DFT results

* Li3SbO4 (space group P-43n): DFT (r2SCAN) (remark: doubtful) hole effective mass (harmonic mean over directions) 1.662 m_e
* AlB2-type chromium diboride, biaxially strained by +2% in the (0001) plane, cell otherwise fixed: AM05 magnetic moment per atom 0.10 μB/atom
* SnPTe3 (space group P-1): PET-OMAD-S (machine-learned potential) shear modulus (VRH average) 11.25 GPa, VRH Young's modulus 29.48 GPa, frequency of the highest optical mode at Γ in the computed cell 271.5 cm^-1, total-energy difference E − E(ordered P21/m) 17.78 meV per atom, Voigt-Reuss-Hill Poisson ratio ν_VRH 0.311, longitudinal acoustic velocity (polycrystalline average) 2.607 km s⁻¹
* In5GaP4Sb2 (space group Pmm2), (010) in-plane biaxial strain of +0.8%: M06-HF calculated bandgap 4.95 eV
* Nb4Ru5Cu (space group C2/m): PET-MAD-S 1.6 (machine-learned potential) atomic volume 15.3 Å3/atom
* SnGeSe4 (space group P-42c): r²SCAN0 calculated direct band gap 2.058 eV
* C6H18Cl4P2Si (space group P2_1/c), P = 0.5 GPa: HSE06+D3 lattice parameter a 6.451 angstrom, unit cell dimension b 8.084 angstrom, lattice parameter c 12.97 angstrom, density ρ 1.616 g/cm³, mean nearest-neighbour distance 1.316 angstrom, shortest H–neighbor distance in the first coordination shell 1.087 angstrom
* NbRuCoAl (space group F-43m): MS-PBEl atomic volume 14.0 Å3/atom